First-principles data

- amorphous B55Al24Ge12Si9 oxide: r2SCAN+rVV10 (remark: a learned potential made the glass; the cells have voids) harmonic heat capacity (500 K) 1.00 J/(g K), harmonic heat capacity (600 K) 1.07 J/(g K)
- amorphous Al48Si36P16 oxide: r²SCAN (remark: a learned potential made the glass) static dielectric constant 4.890